Fe2RuIn3 intermetallic (space group P4/mmm) was studied in r2SCAN, where its theoretical band-gap energy equals 0.00 eV.